DFT results

formula  space group  case  method  result
CsNiO<sub>2</sub> (cesium nickel oxide)  I-42d  -  r2SCAN  calculated bandgap 1.05 eV
LiLaV<sub>2</sub>O<sub>6</sub> (lithium lanthanum vanadium oxide)  Cmmm  double counting: following, bands: pbesol, kelvin: 600  PBEsol+DMFT at 600 K, paramagnetic  PM-state E<sub>gap</sub> (DMFT) 0.0 eV; DMFT mass enhancement 1.65; Sommerfeld coefficient γ per formula unit from DMFT 15.9 mJ/(mol K²); max. long-lived local moment m<sub>z</sub> (DMFT, PM phase) 0.41 μB; largest equal-time local moment along one axis in DMFT 1.57 μB
NbVS<sub>3</sub> (niobium vanadium sulfide)  P-3c1  -  r2SCAN+rVV10  magnitude of the spin polarization at the Fermi level 68 %
Ni<sub>3</sub>CuGe<sub>4</sub> (nickel copper germanide)  Pm  -  r2SCAN+rVV10  bulk modulus K 123 GPa